compound & symmetry & system & method & remark & result \\
\hline
Ba2CuOsO6 & I4/m & -4.5% biaxial strain in the (001) plane & OFR2 & - & average DOS within approximately ±0.2 eV of the Fermi level 0.537 states/eV per atom; degree of spin polarisation around E$_F$ 57.71 %; largest atomic spin magnetic moment 0.837 Bohr magnetons \\
Au$_6$Ga & R-3 & at 5 GPa & r2SCAN & - & average DOS within approximately ±0.2 eV of the Fermi level 0.307 states/eV per atom \\
SrSnS$_3$ & Pm-3m & - & PBEsol & - & average DOS within approximately ±0.2 eV of the Fermi level 0.426 states/eV per atom; G$_{VRH}$ 28.37 GPa; VRH-averaged elastic modulus E 73.85 GPa; c$_{11}$ 128.0 GPa; c$_{12}$ 28.93 GPa; c$_{44}$ 19.19 GPa \\
Ag3BiO4 & P-43m & - & WC & - & average DOS within approximately ±0.2 eV of the Fermi level 0.671 states/eV per atom \\
Nb$_5$MoCo$_4$ & P4/mmm & -0.5% biaxial strain in the (001) plane & LDA & - & average DOS within approximately ±0.2 eV of the Fermi level 1.143 states/eV per atom \\
Ti$_3$AsO$_2$ & P-3m1 & on the lattice of Ti3PO2 & r²SCAN+rVV10 & - & average DOS within approximately ±0.2 eV of the Fermi level 0.737 states/eV per atom \\
Mn$_2$FePtPd$_2$ & P4mm & - & WC & not the ground state & average DOS within approximately ±0.2 eV of the Fermi level 0.621 states/eV per atom; degree of spin polarisation around E$_F$ -42.88 %; largest atomic spin magnetic moment 3.644 Bohr magnetons \\
WPd$_4$ & I4/m & - & r2SCAN & doubtful: the average over energy may be far from the value at the Fermi level itself, and can even change the other way & average DOS within approximately ±0.2 eV of the Fermi level 0.703 states/eV per atom \\